Simulation summary

Task: estimate the AMSET without the carriers' screening of phonons (r2SCAN's bands fitted to HSE06's, with spin-orbit coupling) result for CdZn2O3 (space group Cc).
Answer: ratio of POP to total scattering rate for holes in the pristine crystal at T = 600 K 80 %, ratio of the maximum p-type power factor along the best axis to the worst-axis power factor at the same carrier concentration (AMSET, 600 K) 1.1, p-type PF_max (AMSET, best axis, 600 K) 13.0 μW/(cm K²), AMSET-predicted p-type electrical conductivity at a carrier density of 10¹⁹ cm⁻³ and T = 600 K 5 S/cm and hole drift mobility μ computed using AMSET at a carrier density of 10¹⁹ cm⁻³ and 600 K 3 cm²/Vs

Q: What does AMSET without the carriers' screening of phonons (r2SCAN's bands fitted to HSE06's, with spin-orbit coupling) give for rock-salt SrSe (space group Fm-3m)?
A: The ratio of POP to total scattering rate for holes in the pristine crystal at T = 600 K is 98 %, the ratio of the maximum p-type power factor along the best axis to the worst-axis power factor at the same carrier concentration (AMSET, 600 K) is 1.0, the p-type PF_max (AMSET, best axis, 600 K) is 4.0 μW/(cm K²), the AMSET-predicted p-type electrical conductivity at a carrier density of 10¹⁹ cm⁻³ and T = 600 K is 9 S/cm and the hole drift mobility μ computed using AMSET at a carrier density of 10¹⁹ cm⁻³ and 600 K is 6 cm²/Vs.

Q: What does AMSET without the carriers' screening of phonons (r2SCAN's bands fitted to HSE06's, with spin-orbit coupling) give for Al1 Cu2 In1 Te4 (space group I-4)?
A: The ratio of POP to total scattering rate for holes in the pristine crystal at T = 600 K is 92 %, the ratio of the maximum p-type power factor along the best axis to the worst-axis power factor at the same carrier concentration (AMSET, 600 K) is 1.0, the p-type PF_max (AMSET, best axis, 600 K) is 24.2 μW/(cm K²), the AMSET-predicted p-type electrical conductivity at a carrier density of 10¹⁹ cm⁻³ and T = 600 K is 82 S/cm and the hole drift mobility μ computed using AMSET at a carrier density of 10¹⁹ cm⁻³ and 600 K is 51 cm²/Vs.

Q: What does AMSET without the carriers' screening of phonons (r2SCAN's bands fitted to HSE06's, with spin-orbit coupling) give for Ag4 O4 Si1 (space group P4<sub>2</sub>/n)?
A: The ratio of POP to total scattering rate for holes in the pristine crystal at T = 600 K is 96 %, the ratio of the maximum p-type power factor along the best axis to the worst-axis power factor at the same carrier concentration (AMSET, 600 K) is 1.6, the p-type PF_max (AMSET, best axis, 600 K) is 6.3 μW/(cm K²), the AMSET-predicted p-type electrical conductivity at a carrier density of 10¹⁹ cm⁻³ and T = 600 K is 6 S/cm and the hole drift mobility μ computed using AMSET at a carrier density of 10¹⁹ cm⁻³ and 600 K is 4 cm²/Vs.

Task: estimate the AMSET without the carriers' screening of phonons (r2SCAN's bands fitted to HSE06's, with spin-orbit coupling) result for C1 N2 Zn1 (space group I-42d).
Answer: ratio of POP to total scattering rate for holes in the pristine crystal at T = 600 K 93 %, ratio of the maximum p-type power factor along the best axis to the worst-axis power factor at the same carrier concentration (AMSET, 600 K) 4.3, p-type PF_max (AMSET, best axis, 600 K) 12.1 μW/(cm K²), AMSET-predicted p-type electrical conductivity at a carrier density of 10¹⁹ cm⁻³ and T = 600 K 2 S/cm and hole drift mobility μ computed using AMSET at a carrier density of 10¹⁹ cm⁻³ and 600 K 1 cm²/Vs

Task: estimate the AMSET without the carriers' screening of phonons (r2SCAN's bands fitted to HSE06's, with spin-orbit coupling) result for chalcopyrite CuGaS2 (space group I-42d).
Answer: ratio of POP to total scattering rate for holes in the pristine crystal at T = 600 K 97 %, ratio of the maximum p-type power factor along the best axis to the worst-axis power factor at the same carrier concentration (AMSET, 600 K) 1.0, p-type PF_max (AMSET, best axis, 600 K) 26.6 μW/(cm K²), AMSET-predicted p-type electrical conductivity at a carrier density of 10¹⁹ cm⁻³ and T = 600 K 22 S/cm and hole drift mobility μ computed using AMSET at a carrier density of 10¹⁹ cm⁻³ and 600 K 14 cm²/Vs

Task: estimate the AMSET without the carriers' screening of phonons (r2SCAN's bands fitted to HSE06's, with spin-orbit coupling) result for Ba3 In2 P4 (space group C2/c).
Answer: ratio of POP to total scattering rate for holes in the pristine crystal at T = 600 K 98 %, ratio of the maximum p-type power factor along the best axis to the worst-axis power factor at the same carrier concentration (AMSET, 600 K) 2.8, p-type PF_max (AMSET, best axis, 600 K) 5.6 μW/(cm K²), AMSET-predicted p-type electrical conductivity at a carrier density of 10¹⁹ cm⁻³ and T = 600 K 17 S/cm and hole drift mobility μ computed using AMSET at a carrier density of 10¹⁹ cm⁻³ and 600 K 11 cm²/Vs

Q: What does AMSET without the carriers' screening of phonons (r2SCAN's bands fitted to HSE06's, with spin-orbit coupling) give for CdBeTe2 (space group I-42d)?
A: The ratio of POP to total scattering rate for holes in the pristine crystal at T = 600 K is 95 %, the ratio of the maximum p-type power factor along the best axis to the worst-axis power factor at the same carrier concentration (AMSET, 600 K) is 1.1, the p-type PF_max (AMSET, best axis, 600 K) is 13.1 μW/(cm K²), the AMSET-predicted p-type electrical conductivity at a carrier density of 10¹⁹ cm⁻³ and T = 600 K is 39 S/cm and the hole drift mobility μ computed using AMSET at a carrier density of 10¹⁹ cm⁻³ and 600 K is 24 cm²/Vs.